Q: What does r²SCAN give for a dilute V solute in TaGe2 (P6222) (remark: it replaces Ta)?
A: The ΔH_soln (at solute saturation) is 0.40 eV, the misfit volume ΔV is -3.7 Å³ per solute atom and the solute magnetic moment is 0.8 μB.

Q: What does r²SCAN give for a dilute P solute in Fe6Ge5 (C2/m, No. 12) (remark: it replaces Ge)?
A: The ΔH_soln (at solute saturation) is 0.31 eV and the misfit volume ΔV is -2.6 Å³ per solute atom.

Task: estimate the r²SCAN result for a dilute Mg solute in L10 MnIr (remark: it replaces Mn).
Answer: ΔH_soln (at solute saturation) 0.36 eV and misfit volume ΔV 3.0 Å³ per solute atom

Q: What does r²SCAN give for a dilute Al solute in Ca3Rh8B6 (Fmmm) (remark: it replaces B)?
A: The ΔH_soln (at solute saturation) is 1.09 eV and the misfit volume ΔV is 9.7 Å³ per solute atom.

Q: What does r²SCAN give for a dilute Zn solute in SmRhSn (P-62m, No. 189) (remark: it replaces Sn)?
A: The ΔH_soln (at solute saturation) is 0.04 eV and the misfit volume ΔV is -6.5 Å³ per solute atom.

Task: estimate the r²SCAN result for a dilute P solute in Ti4Ge3Si (P21/m, No. 11) (remark: it replaces Ge).
Answer: ΔH_soln (at solute saturation) 0.43 eV and misfit volume ΔV -4.5 Å³ per solute atom

Q: What does r²SCAN give for a dilute Si solute in dicobalt boride (I4/mcm, No. 140) (remark: it replaces Co)?
A: The ΔH_soln (at solute saturation) is 0.91 eV and the misfit volume ΔV is 0.0 Å³ per solute atom.

Task: estimate the r²SCAN result for a dilute Al solute in PrRhIn5 (P4/mmm, No. 123) (remark: it replaces In).
Answer: ΔH_soln (at solute saturation) 0.72 eV and misfit volume ΔV -6.1 Å³ per solute atom

Task: estimate the r²SCAN result for a dilute Ga solute in ditantalum silicide (I4/mcm, No. 140) (remark: it replaces Si).
Answer: ΔH_soln (at solute saturation) 0.33 eV and misfit volume ΔV 2.1 Å³ per solute atom

Q: What does r²SCAN give for a dilute Ga solute in La6Pd13Zn4 (Im-3m) (remark: it replaces Zn)?
A: The ΔH_soln (at solute saturation) is 0.00 eV and the misfit volume ΔV is 0.5 Å³ per solute atom.

Task: estimate the r2SCAN+rVV10 result for a dilute Mn solute in copper germanium telluride (Imm2, No. 44) (remark: it replaces Ge).
Answer: ΔH_soln (at solute saturation) 0.19 eV, misfit volume ΔV -2.5 Å³ per solute atom and solute magnetic moment 4.2 μB

Q: What does r²SCAN give for a dilute Al solute in Co2Ta9S6 (P-62m, No. 189) (remark: it replaces Co)?
A: The ΔH_soln (at solute saturation) is 0.73 eV and the misfit volume ΔV is 2.9 Å³ per solute atom.

Task: estimate the r²SCAN result for dilute substitutional B on the Si site (BSi) in Y3Rh2Si3 (Cmcm, No. 63).
Answer: ΔH_soln (at solute saturation) 1.00 eV and misfit volume ΔV -4.2 Å³ per solute atom

Q: What does r²SCAN give for a dilute Si solute in tetragonal SRO (I4/mcm, No. 140) (remark: it replaces Ru)?
A: The ΔH_soln (at solute saturation) is 1.81 eV and the misfit volume ΔV is -11.1 Å³ per solute atom.

Q: What does r2SCAN+rVV10 give for a dilute P solute in SrCuBi (P63/mmc, No. 194) (remark: it replaces Bi)?
A: The ΔH_soln (at solute saturation) is 0.22 eV and the misfit volume ΔV is -21.0 Å³ per solute atom.

Task: estimate the r²SCAN result for a dilute S solute in Nb4N5 (I4/m, No. 87) (remark: it replaces N).
Answer: ΔH_soln (at solute saturation) 2.37 eV and misfit volume ΔV 10.1 Å³ per solute atom

Task: estimate the r²SCAN result for a dilute Zr solute in D019 Mn3Ge (remark: it replaces Mn).
Answer: ΔH_soln (at solute saturation) 1.54 eV, misfit volume ΔV 14.9 Å³ per solute atom and solute magnetic moment -0.5 μB

Q: What does r²SCAN give for a dilute Pd solute in Sr2Cr3As2O2 (I4/mmm, No. 139) (remark: it replaces Cr)?
A: The ΔH_soln (at solute saturation) is 0.18 eV and the misfit volume ΔV is -0.3 Å³ per solute atom.

Q: What does r²SCAN give for a dilute Sb solute in LuPt2Si (Pnma, No. 62) (remark: it replaces Si)?
A: The ΔH_soln (at solute saturation) is 1.31 eV and the misfit volume ΔV is 12.1 Å³ per solute atom.

Q: What does r²SCAN give for a dilute Zr solute in Fe7Al (I4/mmm, No. 139) (remark: it replaces Al)?
A: The ΔH_soln (at solute saturation) is 1.32 eV, the misfit volume ΔV is 8.3 Å³ per solute atom and the solute magnetic moment is -0.6 μB.

Task: estimate the r²SCAN result for a dilute Sc solute in BaIr2Al9 (P6/mmm, No. 191) (remark: it replaces Al).
Answer: ΔH_soln (at solute saturation) 1.80 eV, misfit volume ΔV 11.9 Å³ per solute atom and strongest solute–vacancy binding energy among neighboring sites 1.11 eV

Task: estimate the r²SCAN result for a dilute Mn solute in Pd3S (Cmcm, No. 63) (remark: it replaces Pd).
Answer: ΔH_soln (at solute saturation) 0.50 eV, misfit volume ΔV 1.3 Å³ per solute atom and solute magnetic moment 4.1 μB

Q: What does r2SCAN+rVV10 give for a dilute Mn solute in CdI2-type hafnium ditelluride (remark: it replaces Hf)?
A: The ΔH_soln (at solute saturation) is 0.39 eV, the misfit volume ΔV is -3.9 Å³ per solute atom and the solute magnetic moment is 3.9 μB.

Task: estimate the r²SCAN result for dilute substitutional Sr on the Mo site (SrMo) in dimolybdenum carbide (Pbcn, No. 60).
Answer: ΔH_soln (at solute saturation) 3.80 eV and misfit volume ΔV 11.6 Å³ per solute atom

Q: What does r²SCAN give for a dilute Pd solute in Ti2AlC MAX phase (remark: it replaces Al)?
A: The ΔH_soln (at solute saturation) is 1.23 eV and the misfit volume ΔV is -2.0 Å³ per solute atom.

Task: estimate the r²SCAN result for a dilute Cu solute in GdRu2SiC (Cmcm, No. 63) (remark: it replaces Ru).
Answer: ΔH_soln (at solute saturation) 0.38 eV and misfit volume ΔV -1.5 Å³ per solute atom

Task: estimate the r²SCAN result for a dilute Cu solute in B2 iron rhodium (Pm-3m, No. 221) (remark: it replaces Fe).
Answer: ΔH_soln (at solute saturation) -0.09 eV and misfit volume ΔV -0.7 Å³ per solute atom

Task: estimate the r²SCAN result for a dilute Pd solute in L12 ScAl3 (Pm-3m) (remark: it replaces Al).
Answer: ΔH_soln (at solute saturation) 0.08 eV and misfit volume ΔV -1.3 Å³ per solute atom

Q: What does r²SCAN give for a dilute Cu solute in Ru2B3 (P63/mmc, No. 194) (remark: it replaces Ru)?
A: The ΔH_soln (at solute saturation) is 2.08 eV and the misfit volume ΔV is -0.7 Å³ per solute atom.

Task: estimate the r²SCAN result for a dilute Ru solute in NbCrGe (P-62m, No. 189) (remark: it replaces Cr).
Answer: ΔH_soln (at solute saturation) 0.45 eV and misfit volume ΔV -0.1 Å³ per solute atom

Task: estimate the r²SCAN result for a dilute In solute in Zr5Pb3S (P63/mcm, No. 193) (remark: it replaces Pb).
Answer: ΔH_soln (at solute saturation) -0.16 eV and misfit volume ΔV -1.5 Å³ per solute atom

Task: estimate the r²SCAN result for dilute substitutional Hf on the Zr site (HfZr) in AlB2-type zirconium diboride (P6/mmm, No. 191).
Answer: ΔH_soln (at solute saturation) 0.01 eV and misfit volume ΔV -1.2 Å³ per solute atom